Calculated properties

Compound; Theory; Remark; Thermochemical onset at 0 K [eV]
gas-phase dissociative ionization e⁻ + SbH2(OEt) → SbH(OEt) + H⁺ + 2 e⁻; PBE0-D3(BJ)//ωB97X-D3(BJ); not checked against measurements; 16.29